{"formula": "Mo2PtCo", "sg": "Pmm2, orthorhombic", "xc": "PBEsol", "near-Fermi-level density of states (DOS, window half-width ≈ 0.2 eV) [states/eV per atom]": 0.635, "avg. Fermi velocity vF [10⁵ m/s]": 4.354, "Hill-averaged shear modulus GH [GPa]": 150.0, "modulus of elasticity (Hill average) [GPa]": 384.5, "isotropic Poisson ratio (VRH)": 0.281, "vL (polycrystal) [km/s]": 6.063}
{"formula": "BaAgAl", "sg": "P4/nmm", "xc": "HSEsol", "near-Fermi-level density of states (DOS, window half-width ≈ 0.2 eV) [states/eV per atom]": 0.601}
{"formula": "MgMnP", "sg": "P4/nmm, tetragonal", "xc": "PBEsol+SOC", "near-Fermi-level density of states (DOS, window half-width ≈ 0.2 eV) [states/eV per atom]": 0.394, "largest atomic spin magnetic moment [Bohr magnetons]": 2.049, "largest orbital moment magnitude on any atom [Bohr magnetons]": 0.014}
{"formula": "TaW3Ru2", "sg": "Cmmm, orthorhombic", "case": "with the lattice vectors of TaW3Ag2", "xc": "MGGAC", "near-Fermi-level density of states (DOS, window half-width ≈ 0.2 eV) [states/eV per atom]": 1.190}
{"formula": "La2SbAs", "sg": "R-3m", "xc": "LDA", "near-Fermi-level density of states (DOS, window half-width ≈ 0.2 eV) [states/eV per atom]": 0.160, "avg. Fermi velocity vF [10⁵ m/s]": 4.627}
{"formula": "Cr3Si", "sg": "Pm-3n, cubic", "xc": "HSEsol", "near-Fermi-level density of states (DOS, window half-width ≈ 0.2 eV) [states/eV per atom]": 0.487}
{"formula": "WNi4", "sg": "I4/m, tetragonal", "case": "-2% [100] uniaxial strain", "xc": "PBEsol", "near-Fermi-level density of states (DOS, window half-width ≈ 0.2 eV) [states/eV per atom]": 0.938, "E_strain [meV per atom]": 2.846, "σ_uniaxial (tensile > 0) [GPa]": -3.879}
{"formula": "L12 TaRh3", "case": "under +4.5% shear between [110] and [001]", "xc": "HSE06", "near-Fermi-level density of states (DOS, window half-width ≈ 0.2 eV) [states/eV per atom]": 0.341, "avg. Fermi velocity vF [10⁵ m/s]": 6.953, "E_strain [meV per atom]": 19.16, "stress in shear [GPa]": 9.483}
{"formula": "LuNi4Au", "sg": "F-43m, cubic", "case": "with the lattice vectors of HfNi4Au", "xc": "r2SCAN+rVV10", "near-Fermi-level density of states (DOS, window half-width ≈ 0.2 eV) [states/eV per atom]": 0.860}
{"formula": "CaAuGe", "sg": "P-6m2, hexagonal", "xc": "M06-SX", "near-Fermi-level density of states (DOS, window half-width ≈ 0.2 eV) [states/eV per atom]": 0.181, "avg. Fermi velocity vF [10⁵ m/s]": 11.29}
{"formula": "ScNb2Mo", "sg": "Immm, orthorhombic", "xc": "HSE12s", "near-Fermi-level density of states (DOS, window half-width ≈ 0.2 eV) [states/eV per atom]": 1.061, "avg. Fermi velocity vF [10⁵ m/s]": 3.795}
{"formula": "V2AlC", "sg": "R3m, rhombohedral", "xc": "r2SCAN+rVV10", "near-Fermi-level density of states (DOS, window half-width ≈ 0.2 eV) [states/eV per atom]": 0.523, "avg. Fermi velocity vF [10⁵ m/s]": 3.366, "relative energy vs. the P63/mmc polymorph [meV per atom]": 16.30}
{"formula": "NiSn", "sg": "P6_3/mmc, hexagonal", "case": "under uniaxial strain of +1.5% in the [0001] direction, other dimensions fixed", "xc": "LDA", "near-Fermi-level density of states (DOS, window half-width ≈ 0.2 eV) [states/eV per atom]": 0.515, "avg. Fermi velocity vF [10⁵ m/s]": 7.065, "E_strain [meV per atom]": 2.301, "σ_uniaxial (tensile > 0) [GPa]": 3.096}
{"formula": "TiNbMoRu", "sg": "F-43m", "xc": "HSE06", "near-Fermi-level density of states (DOS, window half-width ≈ 0.2 eV) [states/eV per atom]": 0.674, "avg. Fermi velocity vF [10⁵ m/s]": 4.570, "Hill-averaged shear modulus GH [GPa]": 102.8, "modulus of elasticity (Hill average) [GPa]": 269.1, "elastic constant C11 [GPa]": 438.9, "elastic constant C12 [GPa]": 131.5}
{"formula": "MgNiCuZn", "sg": "F-43m", "case": "at 5 GPa", "xc": "r²SCAN", "near-Fermi-level density of states (DOS, window half-width ≈ 0.2 eV) [states/eV per atom]": 0.389, "avg. Fermi velocity vF [10⁵ m/s]": 8.278}
{"formula": "RuO2", "sg": "P4_2/mnm, tetragonal", "case": "-2.25% biaxial strain parallel to (001)", "xc": "HSE06", "near-Fermi-level density of states (DOS, window half-width ≈ 0.2 eV) [states/eV per atom]": 0.169, "E_strain [meV per atom]": 16.81, "average in-plane stress (σxx + σyy)/2 (tensile > 0) [GPa]": -12.11}
{"formula": "LaSc4", "sg": "I4/mmm, tetragonal", "case": "under uniaxial strain of +2.4% in the [001] direction, other dimensions fixed", "xc": "LDA", "near-Fermi-level density of states (DOS, window half-width ≈ 0.2 eV) [states/eV per atom]": 1.906}
{"formula": "Sc2GeS", "sg": "R-3m", "xc": "SCAN", "near-Fermi-level density of states (DOS, window half-width ≈ 0.2 eV) [states/eV per atom]": 0.260, "avg. Fermi velocity vF [10⁵ m/s]": 4.931}
{"formula": "LaYSeP", "sg": "R3m, rhombohedral", "xc": "HSE06", "near-Fermi-level density of states (DOS, window half-width ≈ 0.2 eV) [states/eV per atom]": 0.307, "avg. Fermi velocity vF [10⁵ m/s]": 7.331}
{"formula": "Ta3Li2", "sg": "I4/mmm, tetragonal", "xc": "HISS", "near-Fermi-level density of states (DOS, window half-width ≈ 0.2 eV) [states/eV per atom]": 0.558}
{"formula": "SrCuGa3", "sg": "I4mm, tetragonal", "xc": "r²SCAN", "near-Fermi-level density of states (DOS, window half-width ≈ 0.2 eV) [states/eV per atom]": 0.326, "Drude ħω_p (rms average over x, y and z) [eV]": 6.238, "unscreened plasma energy in the basal plane [eV]": 6.541, "intraband plasma energy for polarisation parallel to the c axis [eV]": 5.583, "orientationally averaged ρλ figure of merit [10⁻¹⁶ Ω m²]": 12.09, "ρλ figure of merit for basal-plane transport [10⁻¹⁶ Ω m²]": 10.82}
{"formula": "BaSr2InO", "sg": "P4/mmm, tetragonal", "xc": "r²SCAN", "near-Fermi-level density of states (DOS, window half-width ≈ 0.2 eV) [states/eV per atom]": 0.789, "Drude ħω_p (rms average over x, y and z) [eV]": 2.878, "unscreened plasma energy in the basal plane [eV]": 3.067, "intraband plasma energy for polarisation parallel to the c axis [eV]": 2.458, "orientationally averaged ρλ figure of merit [10⁻¹⁶ Ω m²]": 23.21, "ρλ figure of merit for basal-plane transport [10⁻¹⁶ Ω m²]": 20.33}
{"formula": "Ga2Al2BSb5", "sg": "R3m, rhombohedral", "xc": "TASK", "near-Fermi-level density of states (DOS, window half-width ≈ 0.2 eV) [states/eV per atom]": 0.026}
{"formula": "IrPd3Zn4", "sg": "P4/mmm, tetragonal", "xc": "r2SCAN-L", "near-Fermi-level density of states (DOS, window half-width ≈ 0.2 eV) [states/eV per atom]": 0.253}